Simulation summary

Fe3Ga2 [R-3m, #166], germanium substitutional on gallium, 1 out of 14 | GGA-PBEsol | lattice constant a 4.035 Å | lattice constant c 12.80 Å | mean distance from the doped site to its 14 nearest neighbours 2.666 Å | change in volume per atom -0.008 %
Ga4B3As7 [Cm, #8], indium substitutional on gallium (site 3 of 4), 1 out of 12 | r²SCAN | lattice constant a 6.510 Å | lattice constant b 3.759 Å | lattice constant c 21.91 Å | mean distance from the doped site to its 4 nearest neighbours 2.517 Å | change in volume per atom 1.346 %
YAgSSe [P21], As substituting for Se, 1 in 8 | GGA-PBEsol | lattice constant a 4.154 Å | lattice constant b 6.521 Å | lattice constant c 6.556 Å | mean distance from the doped site to its 5 nearest neighbours 2.747 Å | change in volume per atom -0.105 %
Mn2FeGe3 [Cmmm, #65] | r²SCAN | lattice constant a 5.057 Å | lattice constant b 8.607 Å | lattice constant c 4.094 Å
wurtzite InN [P63mc], Sb substituting for N, 1 in 18 | r²SCAN | lattice constant a 3.601 Å | lattice constant c 5.833 Å | mean distance from the doped site to its 4 nearest neighbours 2.624 Å | change in volume per atom 5.026 %
SrRh2 [P63/mmc, #194], silver substitutional on rhodium (site 1 of 2), 4.17% Ag-doped | r²SCAN | lattice constant a 5.431 Å | lattice constant c 8.976 Å | mean distance from the doped site to its 6 nearest neighbours 2.833 Å | change in volume per atom 0.862 %
Ba4SrGaAl5 [P-6m2, #187], zinc substitutional on gallium, 1 out of 4 | r²SCAN | lattice constant a 6.026 Å | lattice constant c 11.00 Å | mean distance from the doped site to its 5 nearest neighbours 3.562 Å | change in volume per atom 0.152 %
CsCaN3O6 [R3, #146] | HSE | lattice constant a 7.923 Å | lattice constant c 9.697 Å
RbZn4P3 [R-3m, #166], carbon substitutional on phosphorus (4-fold site), 1 out of 12 | r²SCAN | lattice constant a 3.964 Å | lattice constant c 35.40 Å | mean distance from the doped site to its 4 nearest neighbours 2.021 Å | change in volume per atom -2.593 %
PdCuAl2 [Fm-3m, #225], nickel substitutional on palladium, 1 out of 8 | r²SCAN | lattice constant a 5.990 Å | mean distance from the doped site to its 8 nearest neighbours 2.530 Å | change in volume per atom -1.212 %
Sc2Pt4ZnSi3 [P-4m2, #115] | r²SCAN | lattice constant a 3.948 Å | lattice constant c 10.49 Å
TmPd2In [Fm-3m, #225], cadmium substitutional on indium, 25% Cd-doped | GGA-PBEsol | lattice constant a 6.664 Å | mean distance from the doped site to its 8 nearest neighbours 2.899 Å | change in volume per atom -0.251 %
Hf4SSeTe6 [Pm, #6] | r²SCAN+D3(BJ) | lattice constant a 6.608 Å | lattice constant b 3.819 Å | lattice constant c 13.88 Å
In3Se4 [R-3m, #166] | r²SCAN+D3(BJ) | lattice constant a 3.991 Å | lattice constant c 38.37 Å [experimental value: a = 3.964, c = 39.59 Å (layered rhombohedral)]
La5Tl3 [C2/c, #15] | GGA-PBEsol | lattice constant a 14.12 Å | lattice constant b 12.67 Å | lattice constant c 6.249 Å
FrPbSb [C2/m] | r²SCAN | lattice constant a 14.49 Å | lattice constant b 4.647 Å | lattice constant c 9.371 Å
SrYAgSe3 [C2/m] | r²SCAN | lattice constant a 18.12 Å | lattice constant b 4.128 Å | lattice constant c 8.646 Å
Mg2ZnIn8 [P4/mmm, #123] | GGA-PBEsol | lattice constant a 4.654 Å | lattice constant c 12.08 Å
La2InSi2 [P4/mbm, #127] | r²SCAN | lattice constant a 7.544 Å | lattice constant c 4.488 Å
HfSnS2Se2 [P3m1], Br substituting for Se (site 2 of 4), 1 in 16 | r²SCAN+D3(BJ) | lattice constant a 3.726 Å | lattice constant c 24.36 Å | mean distance from the doped site to its 3 nearest neighbours 2.866 Å | change in volume per atom 0.444 %
KNaGe2As2, thin (11-20)-oriented layer, approximately 8 Å thick | GGA-PBEsol | lattice constant a 6.611 Å | lattice constant b 11.88 Å | mean distance to the nearest neighbour 2.634 Å | height between the outermost atoms 7.108 Å
In7As4Sb3 [R3, #146], sulfur substitutional on arsenic (site 2 of 2), 1 out of 8 | r²SCAN | lattice constant a 11.82 Å | lattice constant c 10.90 Å | mean distance from the doped site to its 4 nearest neighbours 2.685 Å | change in volume per atom 0.537 %
Mg3VRh4 [P4/mmm, #123] | r²SCAN | lattice constant a 3.053 Å | lattice constant c 12.37 Å
NaInTiF6 [P312] | r²SCAN | lattice constant a 5.674 Å | lattice constant c 5.531 Å